First-principles data

We ran PBE0-D3(BJ)//ωB97X-D3(BJ) on the gas-phase dissociative electron attachment e⁻ + C2F4 → CF2⁻ + CF2 (parent molecule: tetrafluoroethylene) (remark: not checked against measurements) and found that its thermodynamic threshold (T = 0 K) is 2.96 eV.
We ran PBE0-D3(BJ)//ωB97X-D3(BJ) on the loss of Cl⁻ from Si(CF3)Cl on gas-phase electron attachment to leave neutral Si(CF3) (remark: not checked against measurements) and found that its thermodynamic threshold (T = 0 K) is 0.92 eV.